DFT results

With r2SCAN-L, we obtain for tetragonal ScZr3 [P4/mmm] a density of states within about 0.2 eV of the Fermi energy of 1.530 states/eV per atom and an average Fermi velocity of 2.393 10⁵ m/s. With LDA, we obtain for monoclinic ordered Zr0.5Ti0.5Te2 [C2/m] (+2.4% uniaxial strain parallel to [100]) a density of states within about 0.2 eV of the Fermi energy of 0.389 states/eV per atom, an E_strain of 2.012 meV atom⁻¹ and an applied uniaxial stress (σ > 0 for tension) of 0.865 GPa. With HISS, we obtain for orthorhombic ordered Ta0.5Nb1.5Au [Amm2] (cell parameters taken from TaMo3Au2) a density of states within about 0.2 eV of the Fermi energy of 0.382 states/eV per atom. With r2SCAN, we obtain for trigonal AgCuIn2Ni2 [P3m1] a density of states within about 0.2 eV of the Fermi energy of 0.454 states/eV per atom. Calculations on Sb4AlNAs4 [I-4] with SG4 yield a density of states within about 0.2 eV of the Fermi energy of 0.254 states/eV per atom. Calculations on PdIn2 [I4/mcm] (-0.8% biaxial strain in the (100) plane) with HSE06 yield a density of states within about 0.2 eV of the Fermi energy of 0.322 states/eV per atom. With PBEsol, we obtain for rhombohedral Cu4I5Li [R-3m] a density of states within about 0.2 eV of the Fermi energy of 0.254 states/eV per atom. Calculations on tetragonal CuZnZr2 [P4/mmm] with HSE06 yield a density of states within about 0.2 eV of the Fermi energy of 0.855 states/eV per atom and an average Fermi velocity of 2.912 10⁵ m/s. With r2SCAN+D3(BJ), we obtain for black phosphorus (uniaxially strained by -2.25% along [100], zero transverse strain) a density of states within about 0.2 eV of the Fermi energy of 0.020 states/eV per atom, an E_strain of 6.805 meV atom⁻¹ and an applied uniaxial stress (σ > 0 for tension) of -5.116 GPa. Calculations on trigonal IrNi2Ru3 [P3m1] with BEEF-vdW yield a density of states within about 0.2 eV of the Fermi energy of 1.391 states/eV per atom. With optPBE-vdW, we obtain for tetragonal NbVW2 [P4/mmm] a density of states within about 0.2 eV of the Fermi energy of 0.755 states/eV per atom, an average Fermi velocity of 5.928 10⁵ m/s, a polarization-averaged intraband plasma energy of 7.596 eV, an intraband plasma frequency ωp (E ∥ ab) of 7.688 eV, an unscreened plasma frequency along c of 7.410 eV and a mean ρ0 × λ over crystal directions of 6.603 10⁻¹⁶ Ω m². With PBEsol, we obtain for monoclinic Hf2N2VZr [Pm] a density of states within about 0.2 eV of the Fermi energy of 0.478 states/eV per atom, a GH of 106.2 GPa, a Young's modulus (Voigt–Reuss–Hill average) of 271.5 GPa, a polarization-averaged intraband plasma energy of 3.049 eV, a mean ρ0 × λ over crystal directions of 18.71 10⁻¹⁶ Ω m² and a Voigt-Reuss-Hill Poisson ratio ν_VRH of 0.279. With PBEsol, we obtain for tetragonal Al4AsS3 [I4/mmm] (+2.4% uniaxial strain parallel to [001]) a density of states within about 0.2 eV of the Fermi energy of 0.326 states/eV per atom, an E_strain of 3.635 meV atom⁻¹ and an applied uniaxial stress (σ > 0 for tension) of 2.719 GPa. With AM05, we obtain for tetragonal ReRhZr2 [P4/mmm] a density of states within about 0.2 eV of the Fermi energy of 0.294 states/eV per atom. With LDA+SOC, we obtain for tetragonal CrCu2Pd [P4/mmm] (cell parameters taken from CrPt2Pd) a density of states within about 0.2 eV of the Fermi energy of 0.685 states/eV per atom, a highest spin magnetic moment among all atomic sites of 3.372 μB and a max. abs. orbital moment on a single atom of 0.009 μB. With r2SCAN, we obtain for trigonal Fe2Ga3 [P-3m1] a density of states within about 0.2 eV of the Fermi energy of 0.293 states/eV per atom, a spin polarization around the Fermi energy of -24.36 % and a highest spin magnetic moment among all atomic sites of 2.474 μB. With PBEsol, we obtain for rock-salt gallium(II) telluride a density of states within about 0.2 eV of the Fermi energy of 0.388 states/eV per atom and an average Fermi velocity of 11.72 10⁵ m/s. With PBEsol, we obtain for BeZnSnPbBi4 [I-4] a density of states within about 0.2 eV of the Fermi energy of 0.187 states/eV per atom. With HSE06, we obtain for orthorhombic Mo2Ru5W [Fmm2] a density of states within about 0.2 eV of the Fermi energy of 0.495 states/eV per atom. With HSE06, we obtain for tetragonal Ir3NbW2 [P4/mmm] a density of states within about 0.2 eV of the Fermi energy of 0.425 states/eV per atom. Calculations on tetragonal Cu2MgSc3 [P4/mmm] (cell parameters taken from MgSc3Ru2) with SCAN yield a density of states within about 0.2 eV of the Fermi energy of 0.610 states/eV per atom. With WC, we obtain for trigonal N4Nb2TiZr [P3m1] a density of states within about 0.2 eV of the Fermi energy of 0.368 states/eV per atom. Calculations on BaPd2Zn [R-3m] with WC yield a density of states within about 0.2 eV of the Fermi energy of 0.392 states/eV per atom and an average Fermi velocity of 6.375 10⁵ m/s. Calculations on rhombohedral Nb2V2W [R-3m] with r2SCAN yield a density of states within about 0.2 eV of the Fermi energy of 1.254 states/eV per atom, a polarization-averaged intraband plasma energy of 6.082 eV, an intraband plasma frequency ωp (E ∥ ab) of 6.139 eV, an unscreened plasma frequency along c of 5.968 eV, a mean ρ0 × λ over crystal directions of 6.062 10⁻¹⁶ Ω m² and a ρλ perpendicular to the c-axis of 5.789 10⁻¹⁶ Ω m². Calculations on hexagonal InZr3 [P6_3/mmc] with PBEsol yield a density of states within about 0.2 eV of the Fermi energy of 0.937 states/eV per atom. Calculations on Heusler InPd2Y with PBEsol yield a density of states within about 0.2 eV of the Fermi energy of 0.499 states/eV per atom, an average Fermi velocity of 6.860 10⁵ m/s, a polarization-averaged intraband plasma energy of 5.754 eV and a mean ρ0 × λ over crystal directions of 10.49 10⁻¹⁶ Ω m². Calculations on orthorhombic CuS4V2 [Imm2] (at 10 gigapascals) with r2SCAN yield a density of states within about 0.2 eV of the Fermi energy of 0.573 states/eV per atom. Calculations on hexagonal MoNbS2Se2 [P-6m2] (cell parameters taken from MoVS2Se2) with rVV10 yield a density of states within about 0.2 eV of the Fermi energy of 0.590 states/eV per atom. Calculations on Pb4C3Ge [I-42m] with vdW-DF-cx yield a density of states within about 0.2 eV of the Fermi energy of 0.113 states/eV per atom. With TM, we obtain for orthorhombic Sc2Si3 [Fdd2] a density of states within about 0.2 eV of the Fermi energy of 0.373 states/eV per atom. Calculations on tetragonal strontium digermanide [I4_1/amd] with r2SCAN+D3(BJ) yield a density of states within about 0.2 eV of the Fermi energy of 0.350 states/eV per atom. With HSE06, we obtain for tetragonal ordered TiIn0.5Al0.5 [P4/mmm] a density of states within about 0.2 eV of the Fermi energy of 0.552 states/eV per atom and an average Fermi velocity of 4.193 10⁵ m/s.